When Li10Hf2MoN8 in P21 is calculated with r2SCAN meta-GGA, the density is 5.08 g/cm³, the energy relative to the most stable decomposition products is 52 meV atom⁻¹ and the crystal binding energy relative to isolated atoms is 4.50 eV/atom.

We ran r2SCAN meta-GGA on CsCd2 in Cmce (treated as non-magnetic) and found that its density is 4.98 g/cm³, its crystal binding energy relative to isolated atoms is 1.02 eV/atom and its density of states at the Fermi level is 0.447 per eV per atom.

We ran DFT (PBEsol) on ReO3-type scandium fluoride and found that its density is 2.60 g/cm³. When it is measured, the density is 2.53 g/cm³ (293 K).

We ran r2SCAN meta-GGA on Ca3Mg3CuTl2 in P-62m and found that its density is 4.77 g/cm³, its energy relative to the most stable decomposition products is 23 meV atom⁻¹, its crystal binding energy relative to isolated atoms is 2.45 eV/atom and its density of states at the Fermi level is 0.75 per eV per atom.